DFT results

DFT (PBEsol) run on Ta4TiC5 (space group #71) finished: density of electronic states g(E) within roughly 0.2 eV on either side of the Fermi level = 0.294 states/eV per atom